Simulation summary

Calculations on the gas-phase dissociation MoCp(NH2)⁺ → MoCp⁺ + NH2 with ωB97M-V//ωB97X-D3(BJ) (remark: not checked against measurements) yield a dissociation energy at 0 K of 3.99 eV.
With ωB97M-V//ωB97X-D3(BJ), we obtain for the gas-phase dissociation InCl3(py)⁺ → InCl3⁺ + pyridine (py: pyridine) (remark: not checked against measurements) a dissociation energy at 0 K of 2.72 eV.